At the DFT-r2SCAN level, Na$_4$CuPu$_3$S$_8$ (No. 166) shows an E$_f$ of -1.58 eV/atom.

At the r²SCAN+U level, Ba$_4$CuIr$_2$O$_9$ (No. 1) shows an E$_f$ of -2.08 eV/atom.

According to r²SCAN+rVV10, Tl$_8$TeCl$_6$ (No. 148) has an E$_f$ of -0.95 eV/atom.

According to DFT-r2SCAN, HgTiMoO$_6$ (No. 143) has an E$_f$ of -2.09 eV/atom.

At the DFT-r2SCAN level, AgAu2Zn4 (R-3m) shows an E$_f$ of -0.17 eV/atom.

At the r²SCAN+rVV10 level, CsRb$_2$ScI$_6$ (No. 146) shows an E$_f$ of -1.57 eV/atom.

According to r²SCAN+U, RbNiRhF$_6$ (No. 149) has an E$_f$ of -2.29 eV/atom.

According to DFT-r2SCAN, Y$_2$FeAlC (No. 123) has an E$_f$ of -0.36 eV/atom.

According to DFT-r2SCAN, RbBrF$_6$ (No. 148) has an E$_f$ of -1.58 eV/atom.

According to r²SCAN+rVV10, C$_2$H$_6$NI$_2$ (No. 2) has an E$_f$ of -0.24 eV/atom.

At the DFT-r2SCAN level, AmHf(BO$_3$)$_2$ (No. 167) shows an E$_f$ of -3.08 eV/atom.

According to DFT-r2SCAN, Mn2CuGe2 (Pmma) has an E$_f$ of -0.08 eV/atom.